Computed values

Crystal & Symmetry & Theory & Result \\
\hline
BaSr$_{2}$Ag$_{3}$ & P4/mmm, #123 & r²SCAN & permittivity at 633 nm (ε1) 1.7; permittivity at 633 nm (ε2) 8.2 \\
BaInF6 & P2/c & r²SCAN & field gradient Vzz (Ba) 7.42 ×10²¹ V/m²; field gradient's asymmetry (Ba) 0.44; quadrupole coupling size (Ba) 42.3 MHz; highest NQR line (Ba) 21.8 MHz; field gradient Vzz (In) -10.7 ×10²¹ V/m²; field gradient's asymmetry (In) 0.11 \\